Computed values

diamond cubic Si (space group Fd-3m), vacancy of Si, charge -1, spin 1/2, about C2v symmetry, nucleus: Si with 4 Si at 2.36 to 2.40 Å, 2.4 Å from the atom with the most spin, mean of 2 alike / DD-PBE0 on HSE06 geometries (remark: not the lowest state that a search found; the ground state is unsure; the isotropic part lacks core polarization) / ²⁹Si Fermi contact term -35.8 MHz / silicon-29 dipolar hyperfine coupling constant (A∥ − A_iso)/2 -5.42 MHz